Calculated properties

Pd4Se [P-421c] was studied in LAK, where its calculated energy gap equals 0.00 eV. In experiments on it, the band gap is 0 eV (a metal, no gap).
TlBiS2 [#160] was studied in DD-r²SCANH, where its calculated energy gap equals 1.20 eV. As measured, TlBiS2 (R-3m) has a band gap of 0.4 eV.